Calculated properties

When PtPaO5 (C2/c) is calculated with r2SCAN meta-GGA, the minimum platinum–oxygen bond distance d<sub>min</sub> is 1.94 Å and the minimum protactinium–oxygen bond distance d<sub>min</sub> is 2.04 Å.

We ran r2SCAN+rVV10 on AlGaCdSe<sub>3</sub>S (P1, no. 1) and found that its minimum aluminum–sulfur bond distance d<sub>min</sub> is 2.26 Å, its minimum gallium–sulfur bond distance d<sub>min</sub> is 2.30 Å, its minimum aluminum–selenium bond distance d<sub>min</sub> is 2.39 Å and its minimum cadmium–sulfur bond distance d<sub>min</sub> is 2.55 Å.

When AlCo<sub>4</sub>Ge (Pmc2<sub>1</sub>, no. 26) is calculated with r2SCAN meta-GGA, the minimum cobalt–germanium bond distance d<sub>min</sub> is 2.31 Å, the minimum cobalt–aluminum bond distance d<sub>min</sub> is 2.38 Å and the shortest Co–Co distance is 2.45 Å.

We ran r2SCAN meta-GGA on SnZn<sub>3</sub>Ag<sub>4</sub>Ba<sub>2</sub> (P-4m2, no. 115) and found that its minimum silver–zinc bond distance d<sub>min</sub> is 2.66 Å, its minimum silver–tin bond distance d<sub>min</sub> is 2.79 Å and its minimum barium–silver bond distance d<sub>min</sub> is 3.54 Å.

When CsBC<sub>3</sub>ClF<sub>9</sub> (P2<sub>1</sub>3, no. 198) is calculated with r2SCAN meta-GGA, the minimum carbon–fluorine bond distance d<sub>min</sub> is 1.36 Å, the minimum boron–carbon bond distance d<sub>min</sub> is 1.63 Å, the minimum boron–chlorine bond distance d<sub>min</sub> is 1.88 Å and the minimum cesium–fluorine bond distance d<sub>min</sub> is 3.19 Å.

When SnIn<sub>2</sub>CuBa (I4mm, no. 107) is calculated with r2SCAN meta-GGA, the minimum copper–tin bond distance d<sub>min</sub> is 2.64 Å, the minimum copper–indium bond distance d<sub>min</sub> is 2.71 Å and the minimum barium–tin bond distance d<sub>min</sub> is 3.54 Å.

We ran r2SCAN meta-GGA on CuRu<sub>2</sub>Y<sub>6</sub> (Immm, no. 71) and found that its shortest Ru–Ru distance is 2.50 Å, its minimum yttrium–ruthenium bond distance d<sub>min</sub> is 2.70 Å, its minimum ruthenium–copper bond distance d<sub>min</sub> is 2.99 Å and its minimum yttrium–copper bond distance d<sub>min</sub> is 3.07 Å.

When La6FeCoIn2 (I4mm) is calculated with r2SCAN meta-GGA, the minimum lanthanum–iron bond distance d<sub>min</sub> is 2.35 Å, the minimum lanthanum–cobalt bond distance d<sub>min</sub> is 2.60 Å and the minimum lanthanum–indium bond distance d<sub>min</sub> is 3.71 Å.

We ran r2SCAN meta-GGA on Ag<sub>6</sub>PF<sub>12</sub> (R-3, no. 148) and found that its minimum phosphorus–fluorine bond distance d<sub>min</sub> is 1.62 Å and its minimum silver–fluorine bond distance d<sub>min</sub> is 2.18 Å.

When UInFeS<sub>3</sub> (Cmcm, no. 63) is calculated with r2SCAN meta-GGA, the minimum iron–sulfur bond distance d<sub>min</sub> is 2.30 Å, the minimum uranium–sulfur bond distance d<sub>min</sub> is 2.73 Å and the minimum indium–sulfur bond distance d<sub>min</sub> is 3.20 Å.

We ran r2SCAN meta-GGA on CaSbO<sub>5</sub>As (P2<sub>1</sub>2<sub>1</sub>2<sub>1</sub>, no. 19) and found that its minimum arsenic–oxygen bond distance d<sub>min</sub> is 1.67 Å, its minimum antimony–oxygen bond distance d<sub>min</sub> is 1.91 Å and its minimum calcium–oxygen bond distance d<sub>min</sub> is 2.37 Å.

When Ni<sub>2</sub>BaGe (Pmmn, no. 59) is calculated with r2SCAN meta-GGA, the minimum nickel–germanium bond distance d<sub>min</sub> is 2.40 Å and the minimum barium–nickel bond distance d<sub>min</sub> is 3.08 Å.

We ran r2SCAN+rVV10 on HgCs<sub>2</sub>Br<sub>2</sub>F<sub>2</sub> (I4/mmm, no. 139) and found that its minimum mercury–fluorine bond distance d<sub>min</sub> is 2.48 Å, its minimum mercury–bromine bond distance d<sub>min</sub> is 2.61 Å and its minimum cesium–fluorine bond distance d<sub>min</sub> is 3.10 Å.

When MgThN2 (Pnma) is calculated with r2SCAN meta-GGA, the minimum magnesium–nitrogen bond distance d<sub>min</sub> is 2.16 Å and the minimum thorium–nitrogen bond distance d<sub>min</sub> is 2.49 Å.

When TiNa<sub>2</sub>RbF<sub>6</sub> (Pnnm, no. 58) is calculated with r2SCAN+U, the minimum titanium–fluorine bond distance d<sub>min</sub> is 1.97 Å, the minimum sodium–fluorine bond distance d<sub>min</sub> is 2.25 Å and the minimum rubidium–fluorine bond distance d<sub>min</sub> is 2.55 Å.

When rhombohedral samarium cobalt boride SmCo12B6 (R-3m) is calculated with r2SCAN meta-GGA, the minimum cobalt–boron bond distance d<sub>min</sub> is 2.02 Å and the minimum samarium–boron bond distance d<sub>min</sub> is 3.02 Å.

We ran r2SCAN meta-GGA on Pt<sub>3</sub>CaGe<sub>2</sub> (C2/m, no. 12) and found that its minimum platinum–germanium bond distance d<sub>min</sub> is 2.42 Å, its minimum calcium–germanium bond distance d<sub>min</sub> is 3.07 Å and its minimum calcium–platinum bond distance d<sub>min</sub> is 3.13 Å.

When Cu<sub>2</sub>Pt<sub>3</sub>Ni (P4/mmm, no. 123) is calculated with r2SCAN meta-GGA, the minimum nickel–platinum bond distance d<sub>min</sub> is 2.60 Å and the minimum platinum–copper bond distance d<sub>min</sub> is 2.64 Å.

When CsTl2VCl6 (R-3) is calculated with r2SCAN+U+rVV10, the minimum vanadium–chlorine bond distance d<sub>min</sub> is 2.39 Å, the minimum thallium–chlorine bond distance d<sub>min</sub> is 3.13 Å and the minimum cesium–chlorine bond distance d<sub>min</sub> is 3.34 Å.

We ran r2SCAN+rVV10 on C<sub>11</sub>H<sub>19</sub>N<sub>4</sub>O<sub>4</sub>P (P-1, no. 2) and found that its minimum hydrogen–oxygen bond distance d<sub>min</sub> is 1.01 Å, its minimum hydrogen–nitrogen bond distance d<sub>min</sub> is 1.03 Å, its minimum carbon–hydrogen bond distance d<sub>min</sub> is 1.09 Å, its minimum carbon–nitrogen bond distance d<sub>min</sub> is 1.34 Å, its shortest C–C distance is 1.39 Å and its minimum phosphorus–oxygen bond distance d<sub>min</sub> is 1.51 Å.

When Fr<sub>2</sub>AsCl<sub>5</sub> (I4mm, no. 107) is calculated with r2SCAN+rVV10, the minimum arsenic–chlorine bond distance d<sub>min</sub> is 2.21 Å and the minimum francium–chlorine bond distance d<sub>min</sub> is 3.61 Å.

When ReCdO<sub>4</sub>Br (C2/m, no. 12) is calculated with r2SCAN meta-GGA, the minimum rhenium–oxygen bond distance d<sub>min</sub> is 1.72 Å, the minimum cadmium–oxygen bond distance d<sub>min</sub> is 2.32 Å and the minimum cadmium–bromine bond distance d<sub>min</sub> is 2.65 Å.

We ran r2SCAN meta-GGA on Sn<sub>5</sub>Rh<sub>6</sub>B<sub>2</sub> (P-62m, no. 189) and found that its minimum rhodium–boron bond distance d<sub>min</sub> is 2.16 Å, its minimum tin–boron bond distance d<sub>min</sub> is 2.66 Å and its minimum rhodium–tin bond distance d<sub>min</sub> is 2.68 Å.

When Sr<sub>6</sub>TeS<sub>4</sub> (Cmcm, no. 63) is calculated with r2SCAN+rVV10, the minimum strontium–sulfur bond distance d<sub>min</sub> is 2.92 Å and the minimum strontium–tellurium bond distance d<sub>min</sub> is 3.32 Å.